Computed values

compound  space group  theory  remark  formation energy per atom [eV atom⁻¹]
FeRuNi₂ intermetallic  Fm-3m  LDA  not the ground state; doubtful  0.28
Ca₃SiS  P3m1  LDA  doubtful: it includes the strain energy of another functional's geometry  -0.88